Within DFT-r2SCAN, Y₂CuZnP₂O₂ (P4̄m2, tetragonal) is found to have a cell volume per atom of 16 Å3/atom.